[r2SCAN] a-InGaZnO (In:Ga:Zn = 3:1:2), In atom (bonded to 6 O; to 5 O without the defect; 3.42 Å from the defect) at interstitial H (charge -1; as a hydroxyl; nearest metals Ga at 2.3 Å, In at 2.7 Å, In at 2.7 Å, Zn at 3.1 Å and In at 3.2 Å) (remark: not checked against measurements; a learned potential made the glass; metals trap two of the electrons, and in HSE06 such forms are almost never as stable as charge +1; includes a lasting rearrangement of the glass; without the cell's charged background, about 0.2 eV higher per unit of positive charge; with the core hole its sign may differ): initial-state In 1s binding-energy shift (relative to its element's mean in the defect-free film) = -0.62 eV, initial-state In 1s binding-energy shift (relative to the same atom without the defect) = -0.55 eV
[r2SCAN] a-InGaZnO (In:Ga:Zn = 10:1:1), In atom (bonded to 5 O; to 6 O without the defect; 2.52 Å from the defect) at interstitial H (charge -1; as H on metal; nearest metals In at 2.0 Å, In at 2.0 Å, In at 2.5 Å, In at 3.0 Å and Zn at 3.1 Å) (remark: not checked against measurements; a learned potential made the glass; usually not the lowest form at this charge; without the cell's charged background, about 0.2 eV higher per unit of positive charge; with the core hole its sign may differ): initial-state In 1s binding-energy shift (relative to its element's mean in the defect-free film) = 0.07 eV, initial-state In 1s binding-energy shift (relative to the same atom without the defect) = -0.11 eV
[r2SCAN] a-InGaZnO (In:Ga:Zn = 2:1:2), In atom (bonded to 6 O; to 5 O without the defect; 3.02 Å from the defect) at an O vacancy (charge +2; the missing O was bonded to 3 In; nearest metals In at 2.2 Å, In at 2.9 Å, In at 3.0 Å, Zn at 3.1 Å and Ga at 3.6 Å) (remark: not checked against measurements; a learned potential made the glass; without the cell's charged background, about 0.2 eV higher per unit of positive charge; with the core hole its sign may differ): initial-state In 1s binding-energy shift (relative to its element's mean in the defect-free film) = 0.45 eV, initial-state In 1s binding-energy shift (relative to the same atom without the defect) = 0.52 eV
[r2SCAN] a-In-Zn-O (cation ratio In:Zn = 1:2), In atom (with a share of the trapped electrons; neighbours O at 2.15, 2.16, 2.16, 2.33 and 2.37 Å; nearest metal Zn at 2.76 Å; 2.1 Å from the defect) at an O vacancy (charge 0; the missing O was bonded to 2 In and 2 Zn; nearest metals Zn at 1.7 Å, In at 1.8 Å, In at 2.1 Å, Zn at 2.9 Å and Zn at 3.5 Å) (remark: not checked against measurements; a learned potential made the glass; it may ionize in a larger cell; with the core hole its sign may differ): initial-state In 1s binding-energy shift (relative to its element's mean in the defect-free film) = 0.29 eV, initial-state In 1s binding-energy shift (relative to the same atom without the defect) = 0.42 eV
[r2SCAN] amorphous form of InGaZnO4, In atom (bonded to 4 O and 1 H; to 5 O without the defect; 1.88 Å from the defect) at interstitial H (charge -1; as H on metal; nearest metals Ga at 1.8 Å, In at 1.9 Å, Ga at 2.7 Å, Zn at 3.0 Å and In at 3.1 Å) (remark: not checked against measurements; a learned potential made the glass; usually not the lowest form at this charge; without the cell's charged background, about 0.2 eV higher per unit of positive charge; with the core hole its sign may differ): initial-state In 1s binding-energy shift (relative to its element's mean in the defect-free film) = 0.03 eV, initial-state In 1s binding-energy shift (relative to the same atom without the defect) = 0.02 eV
[r2SCAN] a-InGaZnO (In:Ga:Zn = 2:1:3), In atom (bonded to 6 O; 2.54 Å from the defect) at interstitial H (charge -1; as a hydroxyl; nearest metals Ga at 2.4 Å, Zn at 2.5 Å, Zn at 2.5 Å, In at 2.5 Å and Zn at 2.6 Å) (remark: not checked against measurements; a learned potential made the glass; it may ionize in a larger cell; metals trap two of the electrons, and in HSE06 such forms are almost never as stable as charge +1; includes a lasting rearrangement of the glass; without the cell's charged background, about 0.2 eV higher per unit of positive charge; with the core hole its sign may differ): initial-state In 1s binding-energy shift (relative to its element's mean in the defect-free film) = -0.19 eV, initial-state In 1s binding-energy shift (relative to the same atom without the defect) = -0.20 eV
[r2SCAN] a-In-Zn-O (cation ratio In:Zn = 5:1), In atom (bonded to 5 O; 3.26 Å from the defect) at interstitial H (charge +1; as a hydroxyl; nearest metals In at 2.4 Å, In at 2.5 Å, In at 2.6 Å, In at 2.8 Å and In at 3.3 Å) (remark: not checked against measurements; a learned potential made the glass; without the cell's charged background, about 0.2 eV higher per unit of positive charge; with the core hole its sign may differ): initial-state In 1s binding-energy shift (relative to its element's mean in the defect-free film) = -0.16 eV, initial-state In 1s binding-energy shift (relative to the same atom without the defect) = -0.02 eV
[r2SCAN] a-In-Ga-O (cation ratio In:Ga = 1:1), In atom (bonded to 5 O; 3.75 Å from the defect) at an O vacancy holding one H (charge +1; as H on metal; the missing O was bonded to 2 In and 1 Ga; nearest metals Ga at 1.7 Å, In at 2.1 Å, In at 2.8 Å, Ga at 3.1 Å and Ga at 3.2 Å) (remark: not checked against measurements; a learned potential made the glass; without the cell's charged background, about 0.2 eV higher per unit of positive charge; with the core hole its sign may differ): initial-state In 1s binding-energy shift (relative to its element's mean in the defect-free film) = 0.16 eV, initial-state In 1s binding-energy shift (relative to the same atom without the defect) = 0.07 eV
[r2SCAN] a-InGaZnO (In:Ga:Zn = 5:1:6), In atom (bonded to 5 O; 3.82 Å from the defect) at an O vacancy holding one H (charge -1; as H on metal; the missing O was bonded to 2 In and 2 Zn; nearest metals In at 1.6 Å, In at 1.9 Å, In at 2.5 Å, Zn at 2.5 Å and Zn at 2.8 Å) (remark: not checked against measurements; a learned potential made the glass; it may ionize in a larger cell; metals trap two of the electrons, and in HSE06 such forms are almost never as stable as charge +1; includes a lasting rearrangement of the glass; without the cell's charged background, about 0.2 eV higher per unit of positive charge; with the core hole its sign may differ): initial-state In 1s binding-energy shift (relative to its element's mean in the defect-free film) = 0.40 eV, initial-state In 1s binding-energy shift (relative to the same atom without the defect) = 0.12 eV
[r2SCAN] a-InGaZnO (In:Ga:Zn = 1:3:6), In atom (bonded to 5 O; 3.66 Å from the defect) at an O vacancy (charge 0; the missing O was bonded to 1 Ga and 2 Zn; nearest metals Zn at 1.6 Å, Ga at 1.6 Å, Zn at 2.2 Å, Zn at 2.6 Å and Ga at 3.3 Å) (remark: not checked against measurements; a learned potential made the glass; with the core hole its sign may differ): initial-state In 1s binding-energy shift (relative to its element's mean in the defect-free film) = 0.13 eV, initial-state In 1s binding-energy shift (relative to the same atom without the defect) = -0.09 eV
[r2SCAN] amorphous In-Ga oxide (In:Ga = 1:5), In atom (bonded to 5 O; 3.74 Å from the defect) at interstitial H (charge -1; as H on metal; nearest metals Ga at 1.6 Å, In at 2.5 Å, Ga at 3.0 Å, Ga at 3.2 Å and Ga at 3.5 Å) (remark: not checked against measurements; a learned potential made the glass; usually not the lowest form at this charge; without the cell's charged background, about 0.2 eV higher per unit of positive charge; with the core hole its sign may differ): initial-state In 1s binding-energy shift (relative to its element's mean in the defect-free film) = -0.21 eV, initial-state In 1s binding-energy shift (relative to the same atom without the defect) = -0.10 eV
[r2SCAN] amorphous In-Ga-Zn oxide (In:Ga:Zn = 4:2:3), In atom (bonded to 5 O; 3.73 Å from the defect) at interstitial H (charge -1; as a hydroxyl; nearest metals In at 2.6 Å, In at 2.7 Å, In at 2.8 Å, In at 2.8 Å and Zn at 3.1 Å) (remark: not checked against measurements; a learned potential made the glass; it may ionize in a larger cell; metals trap two of the electrons, and in HSE06 such forms are almost never as stable as charge +1; includes a lasting rearrangement of the glass; without the cell's charged background, about 0.2 eV higher per unit of positive charge; with the core hole its sign may differ): initial-state In 1s binding-energy shift (relative to its element's mean in the defect-free film) = 0.13 eV, initial-state In 1s binding-energy shift (relative to the same atom without the defect) = -0.04 eV